DFT results

## CuCrTe2 (space group P-4m2), [100] axis strained by +2%, remaining dimensions unchanged
DFT (LDA) results
net moment: 0.8 μB per atom

## monoclinic NiWO4, [001] axis strained uniaxially by +1.5%
DFT-PBEsol results
net moment: 0.3 μB per atom

## TiVSe2Te2, isolated sheet
DFT (LDA) results
net moment: 0.2 μB per atom

## α-Fe
DFT-PBEsol results
net moment: 2.1 μB per atom
measured: saturation moment per atom 2.2 μB (bcc)

## WHf2VO8 (space group Pm), on the lattice of WTi2VO8
DFT (LDA) results
net moment: 0.2 μB per atom

## tetragonal MoO2
DFT (LDA) results
net moment: 0.0 μB per atom

## LaBi2FeO6 (space group R3), under an applied pressure of 15 GPa
PBE0 results
net moment: 0.5 μB per atom

## CoCl2, isolated sheet, uniaxially strained by +1% along a shortest lattice vector
LDA (VWN)+U results
net moment: 1.0 μB per atom